the gas-phase dissociation WO(NMe2)2⁻ → W(NMe2)2 + O⁻ was studied in ωB97M-V//ωB97X-D3(BJ) (remark: not checked against measurements; a ground state's spin is unsure), where its ΔE of dissociation at 0 K equals 6.65 eV.
the F-transfer step from adsorbed CF3 to the Ir(111) surface, CF3* → CF2* + F* was studied in harmonic transition-state theory on rev-vdW-DF2 (remark: this method missed its lab check on barriers), where its log10 of the forward rate coefficient in s⁻¹ at 200 °C equals 9.3, its log10 of the forward rate coefficient in s⁻¹ at 300 °C equals 9.8, its log10 of the forward rate coefficient in s⁻¹ at 400 °C equals 10.2 and its lg(k_rev/s⁻¹) at 300 °C, site-normalised, unit coverages equals 10.8.